Computed values

When the reaction O-Ta(NMe2)2(OH)2* + H2O → O-Ta(NMe2)(OH)3* + HNMe2 (co-reactant's ligand exchange; following O-H* + Ta(NMe2)5 → O-Ta(NMe2)4* + HNMe2 and then O-Ta(NMe2)4* + H2O → O-Ta(NMe2)3(OH)* + HNMe2 and then O-Ta(NMe2)3(OH)* + H2O → O-Ta(NMe2)2(OH)2* + HNMe2; the grafted Ta is bonded to one O and one OH of the surface) on α-cristobalite SiO<sub>2</sub>(101) with a single-silanol density of 4.9 nm⁻² (1.63 nm² cell) is calculated with HSE06-D3(BJ)//r2SCAN+rVV10 (remark: not checked against measurements), the adsorption energy before reaction (negative if bound) is -0.74 eV, the reaction energy (from the separated reactants to the separated products) is -0.07 eV, the reaction energy (from the separated reactants to the separated products, at the best site found) is -0.38 eV, the reaction energy (from the separated reactants to the adsorbed products, before desorption) is -1.38 eV and the desorption energy of the gaseous product is 1.31 eV.